{"compound": "tetragonal RbZr2N3", "space_group": "No. 139", "method": "the learned potential PET-MAD", "height above the crystal of the lowest other structure found, as a learned potential alone relaxes both [meV per atom]": -12}
{"compound": "Cu4O5", "space_group": "C2/m", "method": "the learned potential PET-OMATPES", "height above the crystal of the lowest other structure found, as a learned potential alone relaxes both [meV per atom]": -30}